Computed values

At the PBEsol level, CaIn9 [P63mc] shows a magnetization M of 0.00 μB per atom.
At the PBE0 level, (OF2)(PF5) [Pm] shows a magnetization M of 0.00 μB per atom.
According to r2SCAN+rVV10, As2Te2S [R-3m] has a magnetization M of 0.00 μB per atom.
According to r²SCAN, Zr6Ti2Re [R-3] has a magnetization M of 0.00 μB per atom.
At the r²SCAN level, LiPd2Al4 [Fd-3m] shows a magnetization M of 0.00 μB per atom.
According to r²SCAN, BaFe6Pt2Sb24Yb [R-3] has a magnetization M of 0.00 μB per atom.
At the r2SCAN+rVV10 level, Ag3S4Ta [I-42m] shows a magnetization M of 0.00 μB per atom.
According to rev-vdW-DF2, B2F2O3Pb [P31m] has a magnetization M of 0.00 μB per atom.